transition-state theory on optB88-vdW//r²SCAN+rVV10 run on bare TiN(100), reaction Mo(CO)6 → Mo(CO)5* + CO* at a full inhibitor layer of pyrrole (bound by pyrrole → C4H4N* + ½ H2; 3.9 per nm²), 1.78 nm² cell, gas at 10 Pa (remark: not checked against measurements; from a constrained structure, not a true saddle; the inhibitors move aside, over an unknown barrier; the product can fall back, so it assumes a further step that takes 1 s; with estimated vibrations) finished: base-10 logarithm of the per-site net rate in s⁻¹ at 150 °C, assuming no competing reactions = -20.2, base-10 logarithm of the per-site net rate in s⁻¹ at 250 °C, assuming no competing reactions = -18.1, base-10 logarithm of the per-site net rate in s⁻¹ at 350 °C, assuming no competing reactions = -17.7
transition-state theory on r²SCAN+rVV10 run on tungsten (110) surface with an ordered (2×1) oxygen adlayer in three-fold hollows at half-monolayer coverage, reaction MoCl5 → MoCl4* + Cl*, 1.13 nm² surface unit cell, gas-phase pressure of 10 Pa (remark: this method missed its lab check on sticking probabilities; an upper limit; no saddle was found) finished: base-10 logarithm of the per-site net rate in s⁻¹ at 150 °C, assuming no competing reactions = 4.2, base-10 logarithm of the per-site net rate in s⁻¹ at 250 °C, assuming no competing reactions = 4.1, base-10 logarithm of the per-site net rate in s⁻¹ at 350 °C, assuming no competing reactions = 4.1, base-10 logarithm of the per-site net rate in s⁻¹ at 450 °C, assuming no competing reactions = 4.1